Simulation summary

r2SCAN-D4//ωB97X-D3(BJ) run on gas-phase dissociative electron attachment e⁻ + AlMe2(SiMe3) → AlMe(SiMe3)⁻ + CH3 (remark: not checked against measurements) finished: thermochemical reaction threshold ΔE(0 K) = 2.24 eV
r²SCAN run on Sr-substituted polar orthorhombic ZrO2 with Sr on 3.12% of cation sites and 1.56% of the O sites vacant to compensate it, uniform switching with polar-spacer interchange, (001) film, ε_biax = +2%, one quasirandom Zr31SrO63 cell (remark: not checked against measurements) finished: polarisation switching barrier = 14.7 meV per formula unit, energy of the switched state referenced to the as-built state, dopants staying on the same sites = 11.9 meV per formula unit, half the switched polarization along c = 38.1 μC/cm²
GGA-PBEsol run on (013) twin boundary in monoclinic HfO2 (remark: not checked against measurements; a lower structure may exist; the work of separation may be too high; may not be converged; may depend on the cell's size) finished: interfacial work of separation = 2.10 J/m^2
r2SCAN on HSE06 geometries run on beta-Si3N4, P–vacancy defect pair (P_{Si}–Va_{N}), charge +1, spin 1/2, on the N site with 3 Si at a mean 1.74 Å, about C1 symmetry, nucleus: N with 1 P at 1.68 Å and 2 Si at 1.75 to 1.77 Å, 1.68 Å from the atom with the most spin (remark: this charge is never the stable one; in a test radical the isotropic part was over 25% off the all-electron value) finished: ¹⁴N Fermi contact hyperfine constant = 17.3 MHz, ¹⁴N dipolar HFCC A_dip (A∥ = A_iso + 2A_dip) = 2.42 MHz
HSE run on wurtzite AlN with Y on 25% of the cation sites, with the dopants filling adjacent basal planes in turn, stress-free, Al36Y12N48 cell (remark: this method missed its lab check) finished: calculated band gap (counting any defect levels) = 3.5 eV
transition-state theory on optB88-vdW//r2SCAN+rVV10 run on clean W(110) surface, reaction HfCl4 → HfCl3* + Cl* at a full inhibitor layer of C6H6 (bound by C6H6 → C6H5* + ½ H2; 2.7 per nm²), surface cell area 1.48 nm², p = 10 Pa (remark: not checked against measurements; from a constrained structure, not a true saddle; the product can fall back, so it assumes a further step that takes 1 s; the top may be a constrained point on the way into the layer; with estimated vibrations) finished: log10 of net reaction events per site per second at 150 °C, disregarding competing reactions = -9.5, log10 of net reaction events per site per second at 250 °C, disregarding competing reactions = -10.4, log10 of net reaction events per site per second at 350 °C, disregarding competing reactions = -10.9
transition-state theory on HSE06-D3(BJ)//r2SCAN+rVV10 run on GaN(0001), with OH on three in four of the top Ga atoms and H2O on the rest, reaction O-H* + MoO2Cl2 → O-MoO2Cl* + HCl (first ligand exchange), 1.05 nm² cell (remark: r2SCAN+rVV10 missed its lab check on barriers; a higher saddle may lie on the way; a lower path may exist; other bonds change too; the polar slab has an unscreened field) finished: lg(r/s⁻¹) per free surface site, gas → TS, 1 Torr, 300 °C = -3.1, lg(r/s⁻¹) per free surface site, gas → TS, 1 Torr, 400 °C = -2.7, common logarithm of the rate constant in s⁻¹ for the adsorbed reactant to cross the barrier at 100 °C = -8.5, common logarithm of the rate constant in s⁻¹ for the adsorbed reactant to cross the barrier at 200 °C = -3.9, common logarithm of the rate constant in s⁻¹ for the adsorbed reactant to cross the barrier at 300 °C = -0.9, common logarithm of the rate constant in s⁻¹ for the adsorbed reactant to cross the barrier at 400 °C = 1.2
r2SCAN+rVV10 run on trisilylamine adsorbed on hydroxylated α-Al2O3(0001), with 15.3 bridging OH per nm², not dissociated, surface concentration 0.73E14 cm-2 finished: closest H···N hydrogen-bonding contact, surface O-H as donor = 2.17 Å, largest change in Si-N bond length on adsorption = 0.018 Å